Calculated properties

According to HSE06+D3(BJ), SbI3Br2Cl6 in P-1 (at 3 GPa) has an atomic volume of 27.0 Å^3/atom. According to HSE06, Cu₂BaSi in P6₃/mmc, hexagonal has a bulk elastic modulus of 58 GPa. According to PET-OMAD-S (machine-learned potential), Zr₃CN₂ in Cm, monoclinic has an atomic volume of 12.4 Å^3/atom. According to PBEsol, LiH in R3m, rhombohedral (-3% biaxial strain in the (0001) plane) has a strain energy of 5.289 meV per atom and an average of the two in-plane principal stresses (tension taken as positive) of -3.742 GPa. According to PBEsol, ordered Ti₁.₅Hf₀.₅CN in Cmmm, orthorhombic has an atomic volume of 10.2 Å^3/atom. At the r2SCAN level, YCaTeSe in R3m, rhombohedral shows a phonon contribution to the basal-plane electrical resistivity at 300 K of 37.67 μΩ cm, a c-axis electron-phonon resistivity at 300 K of 57.57 μΩ cm, an e-ph coupling constant of 0.445 and a mean free path l_e of conduction electrons at 300 K of 5.132 nm. According to optB88-vdW, Cd3Zn2Te5 in R3m (remark: doubtful: it includes the strain energy of another functional's geometry) has a formation energy of -0.41 eV atom⁻¹. According to HSE06, NiMo in Pmma, orthorhombic has an atomic volume of 12.7 Å^3/atom. At the r2SCAN level, SnZnCa in P6₃/mmc, hexagonal (on the lattice of BaZnSn) shows a calculated band gap E_g of 0.00 eV. According to HSE06, AuPd₂RhMg₄ in R3̄m, rhombohedral (-2% uniaxial strain along [0001]) has an atomic volume of 15.7 Å^3/atom. According to SOGGA11-X, Sn₂PbZnP₃Sb in P1, triclinic (-0.5% biaxial strain in the (100) plane) has a calculated band gap E_g of 1.85 eV. At the HSE06 level, Au₂Ca in Imma, orthorhombic shows a density of electronic states g(E) within roughly 0.2 eV on either side of the Fermi level of 0.269 states/eV per atom. At the PBEsol level, TaCu5 in P-62m shows a density of electronic states g(E) within roughly 0.2 eV on either side of the Fermi level of 0.426 states/eV per atom, a polycrystalline shear modulus in the Voigt-Reuss-Hill approximation of 60.20 GPa, an E_VRH of 162.5 GPa, a C11 of 294.4 GPa, a C12 of 163.8 GPa and a C13 of 103.2 GPa. According to HSE06+D3, Zr₃S₂Se₄ in R3, rhombohedral (-1% uniaxial strain along [0001]) (remark: without LO-TO splitting) has a maximum zone-center phonon frequency (no LO-TO splitting) of 313 1/cm. At the PBEsol level, InScO in R3̄m, rhombohedral shows a density of electronic states g(E) within roughly 0.2 eV on either side of the Fermi level of 0.355 states/eV per atom, an orientationally averaged unscreened plasma frequency of 4.536 eV, an ab-plane unscreened plasma frequency of 5.407 eV, a Drude plasma frequency for light polarized along c of 1.803 eV, a directionally averaged resistivity–mean free path product of 16.82 10⁻¹⁶ Ω m² and a ρ_0λ within the basal plane of 13.06 10⁻¹⁶ Ω m². At the PBEsol level, ordered Ti₀.₅Hf₀.₅Ir in P4/mmm, tetragonal shows an atomic volume of 15.7 Å^3/atom.